Computed values

With HISS, we obtain for inverse perovskite Ti3InN a lowest optical phonon at the zone centre (negative if imaginary) of 32.38 cm⁻¹.

Calculations on WPdPt in Cmcm, no. 63 ((100) biaxial strain, ε = +2.4%) with DFT-PBEsol yield a lowest optical phonon at the zone centre (negative if imaginary) of 76.55 cm⁻¹.